When the (010) surface of Hg2Zn3Se4Te (R3m) (8.4 Å film) is calculated with GGA-PBEsol, the IP is 5.40 eV.
When the Sn$_2$PdPt$_3$La$_2$ (11$\bar{2}$0) surface (P3m1, No. 156) (9.2 Å slab) is calculated with HSE, the mean density of states in a window of roughly ±0.2 eV centred on E$_F$ is 0.458 states/eV per atom.
We ran HSE03 on the neutral O interstitial in Ni$_5$PdFe$_6$ (Cmmm, No. 65) (36-atom supercell) (remark: doubtful) and found that its total magnetic moment per cell is 66.51 Bohr magnetons.
When the (001) surface of MnBiSe2Br (Pnma) (12.7 Å film) is calculated with HSE (remark: not the ground state), the net magnetization is 1.00 μB/atom.
We ran vdW-DF-cx on the (010) surface of MgCdSSe (Pmc21) (21.5 Å film) and found that its computed energy gap is 1.70 eV.
When the GaRuU (10$\bar{1}$0) surface (P$\bar{6}$2m, No. 189) (11.6 Å slab) is calculated with GGA-PBEsol, the net magnetization is 0.51 μB/atom.
We ran GGA-PBEsol on the TaMgN$_2$ (101) surface (I4$_1$/amd, No. 141) (3.8 Å slab) and found that its surface energy γ is 2.66 J/m2.
We ran B3PW91 on SnInAgTe$_4$ (I$\bar{4}$, No. 82) and found that its computed maximum gap around the Fermi energy is 1.712 eV and its computed E$_{LUMO}$ − E$_{HOMO}$ is 1.712 eV.
We ran SCAN+rVV10 on the Pd$_2$IrMg$_6$ (10$\bar{1}$0) surface (P$\bar{3}$m1, No. 164) (7.9 Å slab) and found that its surface energy γ is 1.38 J/m2.
When an As-for-Te substitution (site 1 of 3) in Ga$_8$Te$_3$Se$_4$S (P1, No. 1) (substitution level 1/6) is calculated with PBE0, the computed maximum gap around the Fermi energy is 0.802 eV and the computed E$_{LUMO}$ − E$_{HOMO}$ is 0.000 eV.
When the Mo$_3$Ta$_2$ (0001) surface (R$\bar{3}$m, No. 166) (18.5 Å slab) is calculated with r²SCAN, the mean NN distance is 2.692 Å, the slab thickness between the outermost nuclei is 17.26 Å and the shortest interatomic distance is 2.537 Å.
We ran r2SCAN+SOC on CdCl2-type CoCl$_2$ (R$\bar{3}$m, No. 166) and found that its maximum local spin moment is 2.623 Bohr magnetons and its maximum magnitude of the site-projected orbital moment is 0.084 Bohr magnetons. Experimentally, CoCl2 (R-3m) has an ordered moment of 3.1 μB (rhombohedral, for Co, neutron diffraction).
We ran vdW-DF-C09 on the (010) surface of W4Mo4Cr (Fmmm) (4.7 Å film) (remark: doubtful: it includes the strain energy of another functional's geometry) and found that its surface energy γ is 4.03 J/m2.
We ran r2SCAN+D3(BJ)-ATM+SOC on the NbAsO$_5$ (100) surface (P4/n, No. 85) (9.9 Å slab) and found that its IP is 7.92 eV.
We ran GGA-PBEsol on Zn$_5$MgGeO$_8$ (Immm, No. 71) and found that its D$_{calc}$ is 5.982 g cm⁻³, its mean NN distance is 2.024 Å, its a is 6.007 Å, its b lattice parameter is 6.008 Å, its length of lattice vector c is 8.488 Å and its Mg–neighbour distance averaged over the 6 closest atoms is 2.116 Å.
We ran GGA-PBEsol on a Co-for-Cu substitution in Al$_3$Cu$_2$ (P$\bar{3}$m1, No. 164) (substitution level 1/12) and found that its mean density of states in a window of roughly ±0.4 eV centred on E$_F$ is 0.267 states/eV per atom.
We ran r2SCAN+SOC on an Ag-for-Rh substitution in Sn$_2$IrRhBa (P4/nmm, No. 129) (x_Ag = 10%) and found that its mean density of states in a window of roughly ±0.4 eV centred on E$_F$ is 0.641 states/eV per atom.
We ran GGA-PBEsol on a Fe-for-Mo substitution (next to 2 S and 4 Se) in a sheet of Mo$_3$NbS$_4$Se$_4$ (x_Fe = 11.1%) and found that its work function φ is 5.39 eV.
We ran HSE on the (010) surface of Ag7Zn2Ga2 (Imm2) (5.9 Å film) and found that its computed energy gap is 0.00 eV.
We ran RS-DDH on Sb substituting for As in Cs3Na3As2 (R-3m) (1 in 8) and found that its computed maximum gap around the Fermi energy is 1.020 eV and its computed E$_{LUMO}$ − E$_{HOMO}$ is 1.020 eV.
We ran PET-OMat-S (machine-learned potential) on the (010) surface of Cu2TeSe3 (Cc) (17.1 Å film) and found that its surface energy γ is 0.14 J/m2.
We ran r²SCAN on a neutral P vacancy in K$_3$BP$_2$ (C2/c, No. 15) (24-atom supercell) and found that its total magnetic moment per cell is 1 Bohr magnetons and its maximum local spin moment is 0.151 Bohr magnetons.
We ran MACE-MPA-0 (machine-learned potential) on the (110) surface of Pd2NiAu3Sn6 (C2/m) (8.1 Å film) and found that its surface energy γ is 0.71 J/m2.
When Cu$_3$SbTeSe$_3$ (Cm, No. 8) is calculated with PET-OMAD-S (machine-learned potential), the Hill shear modulus is 17.97 GPa, the isotropic Young's modulus in the Voigt–Reuss–Hill (VRH) scheme is 49.18 GPa, the maximum phonon frequency at Γ (simulation cell) is 206.0 cm^-1, the mixing energy relative to Cu$_3$SbSe$_4$ and Cu$_3$SbTe$_4$ in the I$\bar{4}$2m structure is 4.245 meV per atom, the Poisson's ratio (Voigt–Reuss–Hill average) is 0.369 and the v$_L$ (polycrystal) is 3.791 km s⁻¹.